Simulation summary

## CrB-type YSi, -0.8% uniaxial strain parallel to [100]
PET-OMat-S (machine-learned potential) results
V/N: 21.6 Å³ per atom

## intermetallic Sc2RuNi (P4/mmm), at a pressure of 5 GPa
r2SCAN results
electronic density of states near the Fermi level (within about 0.2 eV): 0.378 states/eV per atom

## intermetallic CoNi2Ga3 (P4/mmm), at a pressure of 6 GPa
HSE06 results
theoretical bandgap energy: 0.00 eV

## TlLiZn3O4 (Cm)
MN15-L results
electron effective mass: 0.57 mₑ

## In3AlSbP3 (Pm)
PET-OMAD-S (machine-learned potential) results
formation energy per atom: -0.19 eV/atom

## copper indium phosphide (Cu5InP) (P4/mmm)
HSE12+SOC results
electronic density of states near the Fermi level (within about 0.2 eV): 0.206 states/eV per atom

## calcium nitride (CaN6) (Fddd)
PBEsol results
lowest zone-center optical phonon frequency (negative if imaginary): 64.62 cm-1
average high-frequency dielectric constant: 3.224
n_∞ (orientational average): 1.795

## Hf2N2Te (Immm)
PBEsol results
bulk modulus B_0: 123 GPa

## hafnium platinum silicide (HfPtSi) (P63mc)
PBEsol results
formation energy per atom: -1.05 eV/atom

## ZnCd4SeTe4 (Imm2)
AM05 results
m_h* (harmonic average over directions): 0.169 mₑ

## TiMo2Se6 (P3m1)
LDA results
electronic density of states near the Fermi level (within about 0.2 eV): 0.178 states/eV per atom

## Li2MgSiSSe3 (Cm)
r2SCAN results
remark: doubtful
electron effective mass: 0.30 mₑ